r2SCAN on HSE06 geometries gives the nitrogen–vacancy complex (N_C–Vac_Si) in 4H-SiC (P6_3mc) (4H polytype, charge 0, spin 3/2, on the hexagonal site of C and the quasi-cubic site of Si, about Cs symmetry, nucleus: C with 4 Si at 1.88 to 1.90 Å, 2.92 Å from the atom with the most spin, mean of 3 alike) (remark: a state with opposed spins is lower; not HSE06's ground state; in a test radical the isotropic part was over 25% off the all-electron value) an isotropic ¹³C hyperfine coupling a of 7.92 MHz and an axial ¹³C hyperfine coupling b (A∥ = a + 2b) of 1.78 MHz.